polar orthorhombic (Pca21) ZrO2 with Er on 6.25% of the cation sites and compensating vacancies on 1.56% of the O sites, (111)-oriented film at 0% biaxial strain, single Zr30Er2O63 special quasirandom structure by r2SCAN+rVV10 -> mean Born charge of erbium 3.94 e, mean Born charge of zirconium 5.34 e, mean Born charge of oxygen -2.67 e
polar orthorhombic (Pca21) ZrO2 with Er on 6.25% of the cation sites and compensating vacancies on 1.56% of the O sites, stress-free, one quasi-random Zr30Er2O63 cell by r2SCAN+rVV10 -> mean Born charge of erbium 3.94 e, mean Born charge of zirconium 5.34 e, mean Born charge of oxygen -2.67 e